| formula | symmetry | system | theory | remark | result |
|---|---|---|---|---|---|
| Y2NiPd7P4 | C2/m | well-separated dopants | r2SCAN-L | - | density of states within about 0.4 eV of the Fermi level 0.421 states/eV per atom |
| Ti4SbN2S | P-6m2 | - | PET-MAD-S 1.6 (machine-learned potential) | - | lowest optical phonon at the zone centre (negative if imaginary) 90.84 cm⁻¹ |
| hexagonal LiO | P63/mmc | Rh substituting for Li (site 2 of 2), 1 in 16 | PBEsol | doubtful: the moment doesn't fit the electron count, so bands are partly filled on this k-mesh | net spin moment of the cell 0.778 μB; largest spin moment on one atom 0.192 μB |
| Ge8S3Se4Te | Cm | point defect P(Se) (site 2 of 4), on 1 of 12 sublattice sites | HSE06 | doubtful: it includes the strain energy of another functional's geometry | substitution energy 0.89 eV |
| Y6IrRhO14 | C2 | - | SevenNet-l3i5 (machine-learned potential) | - | formation energy -2.63 eV/atom |
| Nb3Mn8Ir | P3m1 | point defect V(Nb)^0 (next to 1 Ir, 12 Mn and 3 Nb), 36 atoms per supercell | HSE06 | - | density of states within about 0.4 eV of the Fermi level 0.761 states/eV per atom |
| Pd5Se8 | I-4m2 | neutral Pd vacancy (6-fold site), 26-atom cell, Pd-rich | N12 | doubtful: it includes the strain energy of another functional's geometry | formation energy 1.76 eV |
| CdZn5Se6 | Cm | point defect Te(Se) (site 1 of 6), on 1 of 18 sublattice sites | WC | doubtful: it includes the strain energy of another functional's geometry | substitution energy 0.69 eV |
| Ta3S4 (0001) surface | P63/m | thickness t = 6.6 Å | r2SCAN | - | mean distance to the nearest neighbour 2.385 Å; distance between the film's outermost nuclei 5.468 Å; shortest distance between two atoms 2.279 Å |
| W3MoSi2C6 | P3m1 | point defect V(C)^0 (site 6 of 6), pure-element reservoirs, 48-atom supercell | PET-OMat-S (machine-learned potential) | - | formation energy 0.44 eV |
| GaAl6P2As5 | R3m | neutral As vacancy (site 3 of 5), 42-atom cell | r2SCANh | doubtful | computed widest gap near the Fermi level 0.472 eV; net spin moment of the cell 0.500 μB; largest spin moment on one atom 0.051 μB |
| Ir4Sb4TeS3 | R3 | - | r2SCAN | - | formation energy -0.53 eV/atom |
| Sr4CrFeO6 | C2/m | - | MACE-MPA-0 (machine-learned potential) | not the ground state | volume 15.6 Å³/atom |
| L12 TiRh3 | - | point defect Re(Ti), on 1 of 8 sublattice sites | PBEsol | - | substitution energy 1.53 eV |
| Hf2Rh6C | Fm-3m | point defect V(C)^0, pure-element reservoirs, 36-atom supercell | MACE-MPA-0 (machine-learned potential) | - | formation energy 0.06 eV |
| Zr4Ag3 (100) surface | I4/mmm | thickness t = 6.7 Å | r2SCAN | - | density of states within about 0.2 eV of the Fermi level 0.984 states/eV per atom |
| SiBiTe3 | P-31m | sheet, 1 layer | HSE06+D3 | - | mean distance to the nearest neighbour 2.599 Å; height between the outermost atoms 3.968 Å; lattice constant a 7.271 Å |
| Cs2SeCl6 | Fm-3m | point defect Cs(i)^0, 36 atoms per supercell | vdW-DF2 | - | computed widest gap near the Fermi level 1.547 eV; computed gap between filled and empty levels 0.000 eV |
| Sr2CN2F2 | P-3m1 | - | PBEsol | - | lowest optical phonon at the zone centre (negative if imaginary) 70.45 cm⁻¹ |
| La3Cu4P4O2 (101) surface | I4/mmm | thickness t = 3.9 Å | HSE06 | doubtful | work function 4.43 eV |
| Nb4Mo (110) surface | I4/m | thickness t = 20.6 Å | optB86b-vdW | - | work function 3.89 eV |
| Ag2AlBO4 | I-4 | Pb substituting for Al, 1 in 4 | r2SCAN | - | lattice constant a 4.870 Å; lattice constant c 7.690 Å; mean distance from the doped site to its 4 nearest neighbours 2.188 Å; change in volume per atom 4.977 % |
| Ta4Ir | I4/m | - | LDA | - | density of states within about 0.4 eV of the Fermi level 0.659 states/eV per atom |
| PrAsTe | Pnma | (010) surface, 4.1 Å film | PBEsol | - | mean distance to the nearest neighbour 2.750 Å; distance between the film's outermost nuclei 3.211 Å; shortest distance between two atoms 2.348 Å |